Simulation summary

1. HfCuZnSn (Pmmm): r2SCAN Hf 5d partial density of states at the Fermi level per eV per Hf atom 0.75, Cu 3d partial density of states at the Fermi level per eV per Cu atom 0.088, Zn 3d partial density of states at the Fermi level per eV per Zn atom 0.009, Sn 5s partial density of states at the Fermi level per eV per Sn atom 0.004, Sn 5p partial density of states at the Fermi level per eV per Sn atom 0.13
2. Y6Sb3AsS2 (C2/m): r²SCAN+rVV10 plasma frequency 3.84 eV, vF,rms 7.10 ×10⁵ m/s, interconnect figure of merit ρλ 23.9 ×10⁻¹⁶ Ω m², ωp,min 3.68 eV, maximum plasma frequency 3.92 eV, ρ × λ (best axis) 22.9 ×10⁻¹⁶ Ω m²
3. Y8Au3Te4Se (R-3m): r²SCAN+rVV10 interband imaginary permittivity ε″ at 0.5 eV 66, interband imaginary permittivity ε″ at 0.75 eV 29, interband imaginary permittivity ε″ at 1 eV 18, interband imaginary permittivity ε″ at 1.25 eV 10, interband imaginary permittivity ε″ at 1.5 eV 7.8, interband imaginary permittivity ε″ at 2 eV 5.4
4. Y4MgRu2Cu (R-3m): r2SCAN interband imaginary permittivity ε″ at 3 eV 11, interband imaginary permittivity ε″ at 5 eV 8.0
5. RbAg2ZnF5 (Immm): r2SCAN energy above hull (E_hull) 39 meV/atom, E_coh 3.41 eV/atom, crystallographic density Dx 5.62 g cm⁻³
6. K3Sr3AlP4 (P63mc): r²SCAN+rVV10 shifted to the HSE06 gap static refractive index n(0) 2.49, electronic contribution to the dielectric constant 6.20, index of refraction at 589 nm 2.89, Δn(λ → ∞) 0.029, birefringence Δn at 589 nm 0.081, direct optical absorption onset E_onset at 1 μm⁻¹ 1.94 eV
7. NaLi2RhF6 (R3): HSE06 computed VBM–CBM gap 4.72 eV
8. MgCoGe2 (Cmcm): r2SCAN wavelength of the reflectance dip 500 nm, reflectivity at the dip wavelength 49 %
9. Nd2Zn17 (R-3m): r2SCAN interband imaginary permittivity ε″ at 3 eV 22, interband imaginary permittivity ε″ at 5 eV 5.5
10. CaLaZn10 (Pmmm): r2SCAN reflectivity for light of wavelength 450 nm 65 %, reflectivity for light of wavelength 550 nm 61 %, reflectivity for light of wavelength 633 nm 61 %, reflectivity for light of wavelength 650 nm 61 %
11. C11H11NO4 (P21): r²SCAN+rVV10 computed VBM–CBM gap 4.53 eV
12. InGaUBr6 (P-31c): r²SCAN+U energy above hull (E_hull) 105 meV/atom, crystallographic density Dx 4.34 g cm⁻³
13. CoBO3 (P-1): r²SCAN+U net magnetization 0.00 μ_B/atom
14. La2Au2Zn15 (R-3m): r2SCAN lanthanum 5d occupation number per atom 3.2, band center ε_5d − EF of occupied La states -2.12 eV, lanthanum 4f occupation number per atom 0.2, band center ε_4f − EF of occupied La states -1.69 eV, gold 5d occupation number per atom 9.7, band center ε_5d − EF of occupied Au states -4.94 eV
15. Cs2KAm2Si4O14 (Cmmm): r2SCAN cesium 5p occupation number per atom 5.9, band center ε_5p − EF of occupied Cs states -7.78 eV, potassium 3p occupation number per atom 5.9, band center ε_3p − EF of occupied K states -12.40 eV, americium 6d occupation number per atom 1.4, band center ε_6d − EF of occupied Am states -4.09 eV
16. C2H3CdCl2N3S (P21/c): r²SCAN+rVV10 B/G ratio 2.34, P-wave velocity VP 3.40 km s⁻¹, transverse acoustic velocity 1.77 km s⁻¹, average elastic wave velocity vm 1.98 km s⁻¹, Debye temperature 243 K, minimum lattice contribution to the thermal conductivity 0.66 W/mK
17. AcMnGeO5 (C2/c): r²SCAN+U shifted to the HSE06 gap static refractive index n(0) 1.95, electronic contribution to the dielectric constant 3.79, index of refraction at 589 nm 1.99, Δn(λ → ∞) 0.185, birefringence Δn at 589 nm 0.208, Abbe's number 33
18. Ba9Nb2(N3)N9 (P-1): r2SCAN E_form -0.93 eV/atom
19. K2ScTe3O12 (R-3m): r2SCAN net magnetization 0.06 μ_B/atom
20. ZrCuIn2 (P4/mmm): r2SCAN shear modulus G 57.5 GPa, modulus of elasticity 145 GPa, Poisson coefficient 0.26, crystallographic density Dx 8.23 g cm⁻³, hydrostatic bulk modulus 102 GPa, universal elastic anisotropy (AU) 0.15
21. Fe6OF11 (Cm): HSE06 max abs(m) in Fe atomic spheres 3.87 μ_B, max abs(m) in O atomic spheres 0.24 μ_B
22. manganese aluminum (Pnma): r2SCAN hyperbolic bandwidth 0.00 eV, average interband dielectric loss factor ε″ over the 800–2500 nm band 26
23. Ca2AgAu3 (Cm): r2SCAN interband imaginary permittivity ε″ at 0.5 eV 64, interband imaginary permittivity ε″ at 0.75 eV 32, interband imaginary permittivity ε″ at 1 eV 14, interband imaginary permittivity ε″ at 1.25 eV 12, interband imaginary permittivity ε″ at 1.5 eV 12, interband imaginary permittivity ε″ at 2 eV 14
24. Dy3NSe3 (Pnma): r2SCAN volume 23.1 A^3/atom